Computed values

Compound & Space group & System & Functional & Remark & Result \\
\hline
GaP (F-43m) with Si on 3.12% of the Ga sites (7.7×10²⁰ cm⁻³) & - & periodic array of neutral dopants, at the undoped r2SCAN lattice, no spin-orbit coupling & TASK on r2SCAN geometries & the same calculation in HSE06 missed its lab check & theoretical change in E$_{g}$ with doping (host-like valence edge to host-like conduction edge) -0.082 eV \\
zinc-blende gallium arsenide & - & Mg–Si complex (MgGa–SiAs), charge 0, atom: Ga with 1 Si at 2.38 Å and 3 As at 2.45 to 2.51 Å, 2.4 Å from the defect & PBEsol ΔSCF on r2SCAN geometries & such values missed their lab check, which had only other elements; one k-point can split like atoms by about 0.3 eV; less sure, as charge may have moved towards the hole & Ga 2p core-level shift relative to the perfect crystal -0.28 eV \\
divanadium nitride (V$_{2}$N) & No. 162 & Ag substitutional on vanadium (Ag$_{\mathrm{V}}$), chemical-potential range limited by precipitation of the pure elements or by vacancies forming spontaneously, without other compounds as competing phases & r2SCAN & not checked against measurements & solution energy of Ag under V-rich conditions, relative to bulk Ag 4.37 eV; solution energy of Ag under N-rich conditions, relative to bulk Ag 2.73 eV \\
threefold-coordinated As with a dangling bond (bonded to one Al, one Ga and one In) near the interface of Al$_{2}$O$_{3}$ on As-terminated (001) In$_{0.5}$Ga$_{0.5}$As & - & 1.0 Å into the In0.5Ga0.5As from interface 2, the lower As-terminated (001) face of In0.5Ga0.5As against Al2O3, total charge 0, reaction: As• + H2S → As-SH + H & LC-ωPBE & one path at one site in one model; the released atom ends up bonded, not free; an end point may not be fully relaxed; the end is hardly a minimum; the path dips below its start; not checked against measurements & energy change of the reaction (products minus reactants) -0.49 eV \\
Na$_{2}$Si$_{2}$O$_{5}$ (amorphous) & - & reaction Na-O + H2 → Na-H + H-O of one molecule with one Na-O bond, at one 2.41 Å bond picked for a low transition state, with the attacked Na bonded to 4 O, and the leaving O to 1 Si and 4 Na at angles of 76°, 89°, 112° and 137° to the bond & r2SCAN+rVV10 & this method missed its lab check on reaction energies; a learned potential made the glass; other bonds change too; the search is unsure in glasses with a metal & Gibbs free energy of reaction at 25 °C with each gas at 1 bar 1.79 eV; Gibbs free energy of reaction at 400 °C with each gas at 1 bar 2.24 eV; Gibbs free energy of reaction at 900 °C with each gas at 1 bar 2.84 eV \\
zincblende AlN with 25% Y cation substitution & - & fully relaxed Al$_{36}$Y$_{12}$N$_{48}$ supercell, one special quasi-random structure & HSE06 on r2SCAN+rVV10 geometries & not checked against measurements & ΔE relative to wurtzite 20.6 meV per formula unit \\
Si-Si cleavage reaction between F⁻(aq) and the Si(OH)$_{3}$-SiH$_{2}$SiH$_{3}$ cluster model of silicon & - & 3 additional explicit water molecules, 1 M etchant, associative mechanism & ωB97M-V/SMD//B3LYP-D4 & this method missed its lab check & Gibbs free energy of the reactant complex relative to the separated reactants at 25 °C 12.3 kJ/mol; relative Gibbs energy of TS1 (Si-F formation, 25 °C, separated reactants taken as zero) 39.1 kJ/mol; Gibbs energy change from the separated reactants to the first intermediate (adduct) at 25 °C 19.9 kJ/mol; Gibbs free energy of TS2 (Si–Si bond cleavage) relative to the separated reactants at 25 °C 36.6 kJ/mol; ΔG(IM2) relative to isolated reactants (bond cleaved, new group on central atom, T = 25 °C) 9.2 kJ/mol; free energy of the H-transfer transition state TS3 relative to the isolated reactants at 25 °C 18.3 kJ/mol \\
solid V2(OiPr)8 & - & molecular solid, space group: P-1, formula units per primitive cell: 1 & rev-vdW-DF2 & - & mean bond length ⟨d(V–O)⟩ 1.895 angstrom; mean V–V distance across the bridging ligands 3.205 angstrom; shortest H···H contact between neighboring molecules 2.13 angstrom; shortest intermolecular C···H distance 2.89 angstrom; shortest C···C contact between neighboring molecules 3.61 angstrom \\